AuCaGa (Imm2, No. 44) by PBEsol → ΔH_f -0.7 eV atom⁻¹